Compound, Space group, Method, Cell volume per atom [Å^3/atom]
Ta6Si2O11, "P-3m1, No. 164", DFT (r2SCAN), 11.4
CsYP2Se6, "P312, No. 149", r²SCAN+rVV10, 34.9
LiPd2Al4, "R3m, No. 160", DFT (r2SCAN), 15.4
GeB2O5, "P21, No. 4", hybrid DFT (HSE06), 9.9
LuAl3S6, R3, DFT (r2SCAN), 18.8
HfAl2Si, "I4/mmm, No. 139", DFT (r2SCAN), 16.2
GeWO4, Pna21, r²SCANh, 13.1
KLa3Sc2Ru4As4O5, P4/mmm, DFT (r2SCAN), 16.9
CoNi3Si8, "Pm-3m, No. 221", DFT (r2SCAN), 12.8
ZrGe3As4, R-3m, DFT (r2SCAN), 20.4
K2CuZnSb2, "P-6m2, No. 187", r²SCAN+rVV10, 29.6
Nd2Cd6Se9, "P-31m, No. 162", DFT (r2SCAN), 29.8